Calculated properties

Compound; Case; Method; Remark; Result
β-Si3N4(0001) surface with 6.0 NH2 groups and 6.0 NH groups per nm²; "etch step (*N)SiF3 + H(g) → *N• + SiHF3(g) (H• breaking the last Si-N back bond, from the Si side; once the site has reacted with 2 HF), 1.50 nm² cell"; r2SCAN+rVV10; "this method missed its lab check on barriers; a lower path may exist; any barrier to the etchant's arrival is left out; semilocal DFT tends to lower or remove radicals' barriers; the saddle covers only a later part of the step"; "energy barrier from the adsorbed reactants to the transition state 0.74 eV; transition-state energy relative to the separated reactants 0.61 eV; effective barrier (largest energy rise from an earlier to a later state along the pathway, including desorption) 0.86 eV"
hydrogenated amorphous silicon (a-Si:H) containing 10% hydrogen (H12Si108 supercell); reaction Si-Si + HBr → Si-Br + H-Si of one molecule with one Si-Si bond, at one 2.43 Å bond picked for a low transition state, with the attacked Si bonded to 4 Si, and the leaving Si to 4 Si at angles of 94°, 104° and 126° to the bond; PBE0-D3(BJ) on r2SCAN+rVV10 geometries; "barely checked against measurements; a learned potential made the glass; probably about 0.2 eV too low, to judge by coupled cluster on molecules"; ETS − E(lowest state of the molecule beside the bond) 0.46 eV
H-covered Si0.5Ge0.5(100) surface (2×1, 1 H on each dimer atom); etch step H2O2(g) → H2O (near the surface, with no covalent bond to it) + O (on a further Ge and its neighbour Ge), with the surface's Ge-Ge and Ge-Ge parted (the first reaction of H2O2 near the Ge-Ge back bond of (*Ge)(*Si)(*SiH)GeH), near the site: one Ge that starts bonded to Si at 2.38, Ge at 2.44, Ge at 2.44 and Ge at 2.46 Å, 1.22 nm² cell; HSE06-D3(BJ)//r2SCAN+rVV10; "r2SCAN+rVV10 missed its lab check on barriers; another bond may react more easily; one random arrangement of the alloy"; "energy barrier from the adsorbed reactants to the transition state 1.17 eV; transition-state energy relative to the separated reactants 0.92 eV; backward activation energy Ea,b 2.10 eV; Ea,overall (largest value of later-state energy minus earlier-state energy) 1.17 eV"
(111)-oriented silicon in which every top surface atom carries one F atom; "etch step (*Si)2SiF2 + Br2(g) → (*Si)SiBrF2 + *SiBr (Br2 breaking the Si-Si back bond; once the site has reacted with 1 F2), 1.15 nm² cell"; r2SCAN+rVV10; "this method missed its lab check on barriers; a lower path may exist; an adsorbed atom starts beneath the surface"; "energy barrier from the adsorbed reactants to the transition state 0.64 eV; transition-state energy relative to the separated reactants 0.42 eV; Ea,overall (largest value of later-state energy minus earlier-state energy) 0.64 eV"